| crystal | symmetry | system | functional | result |
|---|---|---|---|---|
| Si2S3 | R-3 | - | rev-vdW-DF2 | lattice constant a 5.850 Å; lattice constant c 20.35 Å; density 2.517 g/cm³; mean distance to the nearest neighbour 2.316 Å; mean distance from Si to its 3 nearest neighbours 2.331 Å |
| BaSr₂GaO₄F | I4/mcm | substitutional Se on the O site (Se_O), 1 of 16 replaced | HSE06 | lattice constant a 7.041 Å; lattice constant c 11.59 Å; mean distance from the doped site to its nearest neighbour 2.305 Å; change in volume per atom 5.308 % |
| Mg-Rh compound MgRh₂ | Fd-3m | substitutional Ca on the Mg site (Ca_Mg), 1 of 8 replaced | r²SCAN | lattice constant a 7.273 Å; mean distance from the doped site to its 16 nearest neighbours 3.099 Å; change in volume per atom 1.486 % |
| Nb-Pt-Cu compound Nb₅Pt₄Cu | P4/mmm | - | r²SCAN | lattice constant a 2.798 Å; lattice constant c 20.32 Å |
| Ti-Ta-Nb-Ru compound Ti₃Ta₂NbRu₆ | I4/mmm | - | r²SCAN | lattice constant a 4.399 Å; lattice constant c 18.71 Å |
| Sr-Y-Al compound SrY₂Al₉ | R-3m | - | r²SCAN | lattice constant a 5.651 Å; lattice constant c 26.34 Å |
| ScPd2Cu | P4/mmm | Zn substituting for Cu, 1 in 8 | r²SCAN | lattice constant a 4.032 Å; lattice constant c 3.704 Å; mean distance from the doped site to its 12 nearest neighbours 2.792 Å; change in volume per atom 0.752 % |
| Sc2TaNbO8 | Immm | - | r²SCAN | lattice constant a 6.258 Å; lattice constant b 6.670 Å; lattice constant c 6.862 Å |